Task: estimate the r2SCAN+rVV10 result for CoMoCl5 (space group P-1).
Answer: theoretical density 3.49 g cm⁻³, energy above the convex hull of competing phases 36 meV/atom and cohesive energy per atom 3.65 eV/atom

Q: What does r²SCAN give for CuMgCsC4 (space group I-4m2)?
A: The theoretical density is 3.05 g cm⁻³, the energy above the convex hull of competing phases is 567 meV/atom and the cohesive energy per atom is 4.77 eV/atom.

Q: What does r²SCAN give for Ta3VC4 (space group Pm-3m)?
A: The theoretical density is 12.38 g cm⁻³, the energy above the convex hull of competing phases is 18 meV/atom, the cohesive energy per atom is 8.02 eV/atom and the total DOS at the Fermi energy is 0.32 per eV per atom.

Q: What does r²SCAN give for MgLiN (space group F-43m)?
A: The theoretical density is 2.47 g cm⁻³ and the cohesive energy per atom is 3.47 eV/atom.
Measurements on MgLiN (antifluorite type) find a density of 2.41 g/cm³.

Q: What does r2SCAN+rVV10 give for double perovskite FeNaCs2Cl6?
A: The theoretical density is 3.43 g cm⁻³, the energy above the convex hull of competing phases is -8 meV/atom and the cohesive energy per atom is 3.47 eV/atom.

Q: What does r2SCAN+rVV10 give for BC8N (space group Pm)?
A: The theoretical density is 2.30 g cm⁻³, the energy above the convex hull of competing phases is 21 meV/atom, the cohesive energy per atom is 7.54 eV/atom and the total DOS at the Fermi energy is 0.02 per eV per atom.

Q: What does r²SCAN give for AgPt7B (space group F-43m)?
A: The theoretical density is 18.52 g cm⁻³, the cohesive energy per atom is 5.53 eV/atom and the total DOS at the Fermi energy is 0.98 per eV per atom.

Q: What does r2SCAN+rVV10 give for TaCrF7 (space group Imma)?
A: The theoretical density is 4.30 g cm⁻³, the energy above the convex hull of competing phases is 40 meV/atom and the cohesive energy per atom is 5.25 eV/atom.